formula & space group & case & method & remark & result \\
\hline
the aqueous oxidation of the Si-Ge bond of SiH(GeH3)(OH)-GeH3 (a cluster model of SiGe) by H2O2 with HF & - & 3 further explicit waters, etchant at 1 mol/L, its parts already together, multistep oxidation & ωB97M-V/SMD//B3LYP-D4 & this method missed its lab check; ωB97M-V's barriers for Ge and SiGe are far above those from measured etch rates & gas-phase ΔE$_{el}$ part of the activation Gibbs energy at 25 °C 26.7 kJ/mol; continuum solvation contribution to ΔG‡ at 25 °C 11.0 kJ/mol; zero-point energy contribution to the Gibbs free energy of activation at 25 °C -3.0 kJ/mol; thermal enthalpy contribution to the Gibbs free energy of activation at 25 °C 2.7 kJ/mol; entropic contribution (−TΔS‡) to the Gibbs free energy of activation at 25 °C 48.9 kJ/mol \\
MgZnO2 & Pmc21 & Li on Zn's site, an ordered alloy & HSE06 & a lower state may be missing; a charge may not be stable; the host's gap may be too narrow; not checked against measurements & trap level E$_t$ − E$_v$ (0/+1) 0.49 eV; donor ionization energy (0/+1) 3.38 eV; acceptor ionization energy (−1/0) 0.67 eV; trap depth E$_c$ − E$_t$ (−1/0) 3.20 eV \\
Si(001)-supported HfO$_2$/SiO$_2$ containing La dopants & - & Si dangling bond (backed by two Si and one O) with B in place of the Si (charge 0; 1.0 Å into the Si from the Si/SiO2 interface at the channel's lower face; nearest its centre are B at 0.0 Å, O at 1.4 Å and Si at 2.1 Å) in a stack & PBEsol on HSE06 geometries & atoms' shifts narrowly missed their lab check; one small model of the interface & defect-induced initial-state ΔE$_B$(O 1s) for one atom at a distance of 1.4 Å from the defect center 0.53 eV; defect-induced initial-state Si 2p binding-energy shift averaged over 2 atoms 2.1 Å from the defect center -0.05 eV; defect-induced initial-state ΔE$_B$(Si 2p) for one atom at a distance of 2.8 Å from the defect center 0.24 eV; defect-induced initial-state ΔE$_B$(Si 2p) for one atom at a distance of 3.1 Å from the defect center 0.04 eV; defect-induced initial-state ΔE$_B$(Si 2p) for one atom at a distance of 3.3 Å from the defect center 0.01 eV; initial-state Si 2p BE shift due to the defect for the atom with the lower of 2 distinct values 3.7 Å from its center -0.02 eV \\
rutile MgF2 & P42/mnm & interstitial Pt & DD-RSH-CAM & a lower state may be missing; spin-orbit coupling matters here, and is left out; less sure for a partly filled d or f shell; the host's gap may be too wide; this method missed its lab check & trap level E$_t$ − E$_v$ (+2/+3) 5.26 eV; trap depth E$_c$ − E$_t$ (+2/+3) 8.95 eV; trap level E$_t$ − E$_v$ (+1/+2) 7.24 eV; trap depth E$_c$ − E$_t$ (+1/+2) 6.97 eV; trap level E$_t$ − E$_v$ (0/+1) 9.21 eV; donor ionization energy (0/+1) 5.00 eV \\
bare AlN (10$\bar{1}$0) substrate & - & Cl atom (bonded to Cl) of intact adsorbed Cl2, θ = 1.08 nm⁻² & HSE06 ΔSCF on r2SCAN+rVV10 geometries & not checked against measurements; at best metastable, as a reacted form is lower & BE(Cl 2p3/2) − BE(Cl 2p3/2, Cl bonded to Cl in Cl$_2$ gas) -5.62 eV \\
amorphous Ga-Zn mixed oxide with a molar Ga-to-Zn ratio of 1:1 & - & Ga atom (bonded to 4 O; 2.50 Å from the defect) at interstitial H (charge -1; as a hydroxyl; nearest metals Zn at 2.4 Å, Ga at 2.5 Å, Ga at 2.6 Å, Zn at 2.6 Å and Ga at 2.9 Å) & r2SCAN & not checked against measurements; a learned potential made the glass; metals trap two of the electrons; without the cell's charged background, about 0.2 eV higher per unit of positive charge; with the core hole its sign may differ & Ga 1s XPS binding energy shift (initial-state approximation) referenced to the mean of all Ga sites in the defect-free film 0.18 eV; defect-induced initial-state shift in the Ga 1s binding energy of the same atom -0.25 eV \\
A-type lanthanum oxide & - & Sr substitutional on La complexed with a N substitutional on O, charge +3, spin 1/2, on the O site with 4 La at a mean 2.39 Å, about C1 symmetry, nucleus: Sr with 7 O at 2.42 to 2.86 Å and 1 N at 2.66 Å, part of the defect, 2.66 Å from the atom with the most spin & DD-PBE0 on HSE06 geometries & the isotropic part lacks core polarization & a$_{iso}$(⁸⁷Sr) -3.37 MHz; ⁸⁷Sr anisotropic hyperfine coupling b (A∥ = a + 2b) -0.46 MHz \\
one Ti atom inserted into a silicon-rich a-SiN:H network containing 13% hydrogen & - & averaged over cells with only the lowest-energy site of each counted & r2SCAN+rVV10 on r2SCAN geometries & not checked against measurements; the glass is a bond-switching model; the guest binds to a flaw of the glass in some cells; charge or spin leaves the guest in some cells; an electronic state is unsure; inside a band & trap level E$_t$ − E$_v$ (+3/+4) -1.15 eV \\
gaseous TeH(OSiMe3) & - & name: hydrido(trimethylsiloxo)tellurium & binary-encounter-Bethe (BEB) theory on G0W0 levels//ωB97X-D3(BJ) & not checked against measurements & ⟨σ$_{ion}$ v⟩ for Maxwellian electrons at kT_e = 2 eV 8e-16 m³/s; ⟨σ$_{ion}$ v⟩ for Maxwellian electrons at kT_e = 3 eV 5.5e-15 m³/s; ⟨σ$_{ion}$ v⟩ for Maxwellian electrons at kT_e = 5 eV 3.2e-14 m³/s; ⟨σ$_{ion}$ v⟩ for Maxwellian electrons at kT_e = 10 eV 1.5e-13 m³/s \\
magnesium at the coincidence-lattice interface of iridium (111) with the titanium-terminated (111) face of TiN & - & 1 solute per 1.02 nm², 16:13 surface unit cell match, twist angle 13.9°, TiN strain 0.8% and 0.8% & r2SCAN & not checked against measurements; an idealized interface, with no sites tried inside the TiN & impurity segregation energy from substitutional solution in bulk iridium, energetically most favourable site (negative if bound) -0.14 eV \\
Ir interstitial in a-Ta$_2$O$_5$ & - & averaged over cells with only the lowest-energy site of each counted & r2SCAN+rVV10 on r2SCAN geometries & not checked against measurements; a learned potential made the glass & trap level E$_t$ − E$_v$ (+2/+3) 1.92 eV; trap level E$_t$ − E$_v$ (+1/+2) 1.95 eV; trap level E$_t$ − E$_v$ (−1/+1) 2.63 eV \\
the reaction Al(C2H5)2(Cp)* → Al(C2H5)2* + (Cp)* on Al/Cu-terminated η2-CuAl(001) (axes b < c < a) & - & - & optB88-vdW//rev-vdW-DF2 & the same calculation in rev-vdW-DF2 missed its lab check; an adsorbate's ring lies on the surface, and has nearly left its metal & activation energy from the adsorbed reactant 0.35 eV \\
mono-H-terminated diamond(111) (one H per top C) & - & etch step (*C)3CH + O(g) → (*C)3C• + OH(g) (O• taking H), periodic surface cell, 0.88 nm² in area & HSE06-D3(BJ)//r2SCAN+rVV10 & this method missed its lab check on barriers; a spin crossing wasn't calculated; no saddle was found; other bonds change too; semilocal DFT tends to lower or remove radicals' barriers; the barrier from the intact adsorbed state is unknown & overall activation barrier including product desorption (maximum energy increase from any state to a subsequent one) 4.23 eV \\
thermal (plasma-free) ALD of Ir on Ir(211), Ir(CH$_2$CHCH$_2$)(CO)$_3$ + CH$_3$OH chemistry & - & doses: 10 Pa for 2 s then 100 Pa for 10 s, with 5 s purges & a mean-field microkinetic model on r2SCAN+rVV10//rev-vdW-DF2 (worse than guessing on published processes) & this model missed its lab check; every site acts as a step edge in the model; the precursor already loosens a ligand as it lands; the model has no sink for the precursor's carbon, so any that stays limits growth; no growth of Ir, with solid C favoured; that may be false, as this functional puts deposition too far uphill; a gap in growth may be false, as a full layer can jam in the model & net growth per cycle (GPC) of Ir at 200 °C 0.011 atoms/nm² \\
zinc-blende GaP & F-43m & Mg on Ga's site next to a vacancy of P, charge -1, spin 1/2, about Cs symmetry, nucleus: Mg with 3 P at 2.52 to 2.55 Å, part of the defect, 3.28 Å from the atom with the most spin & HSE06 & the isotropic part lacks core polarization & ²⁵Mg isotropic hyperfine coupling constant 1.92 MHz; axial component b of the ²⁵Mg hyperfine tensor (A$_∥$ = A$_{iso}$ + 2b) -0.51 MHz \\
a-InGaZnO$_4$ (low density, 5.24 g/cc) & - & O atom (bonded to 2 Ga; 2.61 Å from the defect) at an O vacancy holding one H (charge -1; as H on metal; the missing O was bonded to 1 In, 1 Ga and 1 Zn; nearest metals Ga at 1.5 Å, Zn at 1.7 Å, In at 2.3 Å, Zn at 3.0 Å and Zn at 3.3 Å) & LAK on r2SCAN geometries & such values missed their lab check; a learned potential made the glass; it may ionize in a larger cell; metals trap two of the electrons, and in HSE06 such forms are almost never as stable as charge +1 & ¹⁷O QCC (C_Q) 4.49 MHz \\
α-cristobalite SiO2(101) with 4.9 single silanols per nm² & - & band of the O-H stretch of weakly hydrogen-bonded OH bonded to Si (the lower in wavenumber of 2 such; one mode per cell) at the reacting site after the step O-Ru(C5H5)* + HCOOH → O-Ru(O2CH)* + CpH (earlier: RuCp2 binds at O-H and loses Cp as CpH), 1.6 nm² cell & PBEsol & the product may have lower forms & average length of the stretching bonds 0.985 Å \\
stibnite antimony trisulfide & - & C in an interstitial position, chemical potentials referenced to the elemental phases & HSE06 & a lower state may be missing; not checked against measurements & defect formation energy E^f for a mid-gap Fermi level 2.96 eV; preferred defect charge q with the electron chemical potential at mid-gap 2 e; defect formation energy at the valence band maximum (q = +4) -0.06 eV; defect formation energy at the valence band maximum (q = +2) 1.13 eV; defect formation energy at the valence band maximum (q = -2) 4.99 eV \\
rhombohedral lithium niobate (LiNbO$_3$) & R3c & LiNbO$_3$ structure, under uniaxial compressive stress along [0001] & r2SCAN & past the first instability in r2SCAN & compressive load per unit instantaneous area at 16% axial shortening 34.2 GPa \\
aqueous cleavage of the Si-O bond of Si(CH3)2-O in the ring Si(CH3)2O(SiH2O) (a cluster model of a low-k organosilicate) by HF with H3O⁺ & - & with 3 extra water molecules treated explicitly, 1 mol L⁻¹ preassembled etchant, via an associative pathway & ωB97M-V/SMD//B3LYP-D4 & this method missed its lab check & ΔG of the reactant complex vs. separated reactants (25 °C) 26.9 kJ/mol; ΔG at 25 °C from the separated reactants to the first transition state (Si–F bond formation with hydrogen transfer) 36.3 kJ/mol; G$_{rel}$ of the 1st intermediate (adduct, T = 25 °C, referenced to separated reactants) 36.2 kJ/mol; G$_{rel}$ of intermediate 2 (adduct, 25 °C, reference: reactants at infinite separation) 23.4 kJ/mol; Gibbs free energy change from the isolated reactants to transition state 3 (silicon–oxygen bond scission) at 25 °C 32.0 kJ/mol; G(product complex) − G(separated reactants) at 25 °C -99.5 kJ/mol \\
elementary step TiF$_4$(ads) + Al(ads) → TiF$_3$(ads) + AlF(ads) on Al-terminated Al$_3$Ti(110) at a precoverage of 17.1 Al nm⁻² & - & slab area 1.4 × 10⁻¹⁴ cm² per cell & rev-vdW-DF2 & this method missed its lab check on clean surfaces' barriers; a structure isn't fully relaxed; the surface itself rearranges; the clean surface's value is doubtful; the barrier may be too low, as DFT didn't follow the whole path; DFT didn't follow the whole path; it binds differently on the clean surface & transition-state energy relative to that on the clean surface, both referenced to the gas phase 1.33 eV \\
Ge3≡Ge• dangling bond near the GeO$_2$/Ge(001) interface & - & 0.9 Å into the Ge from interface 1, total charge 0, reaction: Ge-F + H2O → Ge-OH + HF & HSE06 & one path at one site in one model; an end point may not be fully relaxed; not checked against measurements & E(initial) w.r.t. isolated passivated site (q = 0) + gas-phase H$_2$O -0.08 eV; E$_{final}$ − [E(isolated neutral passivated site) + E(H$_2$O, gas)] 0.02 eV \\
ferroelectric lithium tantalate & - & vanadium substitutional on Li & DD-RSH-CAM & this charge state isn't settled & nearest-neighbour V–O distance, charge state +4 1.73 Å; Δr(V) from the lattice site, q = +4 0.16 Å; nearest-neighbour V–O distance, charge state +3 1.78 Å; Δr(V) from the lattice site, q = +3 0.22 Å; nearest-neighbour V–O distance, charge state +2 2.00 Å; Δr(V) from the lattice site, q = +2 0.17 Å \\
cubic platinum dialuminide (PtAl$_2$) & Fm$\bar{3}$m & F interstitial migration, at the highest-energy saddle point for 3D diffusion, F coordinated by 3 Al & r2SCAN & - & jump length of F 1.85 Å \\